Computed values

[transition-state theory on HSE06-D3(BJ)//r2SCAN+rVV10] amorphous Si₃N₄ surface with 4.3 NH₂ nm⁻² and 4.3 NH nm⁻², bis(ethylbenzene)molybdenum adsorbed on a full inhibitor layer of acetic acid (bound by AcOH + NH2* → C2H3O2* + NH3; 4.3 per nm²), less one molecule per cell,, 1.16 nm² cell (remark: not checked against measurements; one patch of a glass that a learned potential made; the slab has a lower form; with estimated vibrations): Arrhenius activation energy of molecular desorption (250 °C) = 0.99 eV, log10 of the rate constant of molecular desorption in s⁻¹ (150 °C) = 6.6, log10 of the rate constant of molecular desorption in s⁻¹ (250 °C) = 8.9, log10 of the rate constant of molecular desorption in s⁻¹ (350 °C) = 10.4
[transition-state theory on optB88-vdW//r2SCAN+rVV10] amorphous Al2O3 with 7.2 OH per nm², MoOCl4 adsorbed on a full inhibitor layer of bis(dimethylamino)dimethylsilane (bound by SiMe2(NMe2)2 + H* → SiC4H12N* + C2H7N; 1.8 per nm²), less one molecule per cell,, 1.11 nm² cell (remark: not checked against measurements; one patch of a glass that a learned potential made; the slab has a lower form; with estimated vibrations): Arrhenius activation energy of molecular desorption (400 °C) = 1.00 eV, log10 of the rate constant of molecular desorption in s⁻¹ (250 °C) = 7.9, log10 of the rate constant of molecular desorption in s⁻¹ (400 °C) = 10.1, log10 of the rate constant of molecular desorption in s⁻¹ (550 °C) = 11.4
[transition-state theory on optB88-vdW//r2SCAN+rVV10] non-crystalline SiO₂ with 4.1 surface OH groups per square nanometer, Hf(NO3)4 adsorbed on a full inhibitor layer of acetic acid (bound by AcOH + OH* → C2H3O2* + H2O; 3.4 per nm²), 1.45 nm² cell (remark: not checked against measurements; one patch of a glass that a learned potential made; the slab has a lower form; with estimated vibrations): Arrhenius activation energy of molecular desorption (250 °C) = 1.55 eV, log10 of the rate constant of molecular desorption in s⁻¹ (150 °C) = 2.0, log10 of the rate constant of molecular desorption in s⁻¹ (250 °C) = 5.6, log10 of the rate constant of molecular desorption in s⁻¹ (350 °C) = 8.0
[transition-state theory on rev-vdW-DF2//r2SCAN+rVV10] pristine Ru(0001), bis(cyclopentadienyl)ruthenium adsorbed on a full inhibitor layer of trimethoxy(propyl)silane (bound by Si(nPr)(OMe)3 → SiC6H15O3* + ½ H2; 1.9 per nm²), 1.57 nm² cell (remark: not checked against measurements; with estimated vibrations): Arrhenius activation energy of molecular desorption (250 °C) = 0.51 eV, log10 of the rate constant of molecular desorption in s⁻¹ (150 °C) = 10.2, log10 of the rate constant of molecular desorption in s⁻¹ (250 °C) = 11.4, log10 of the rate constant of molecular desorption in s⁻¹ (350 °C) = 12.2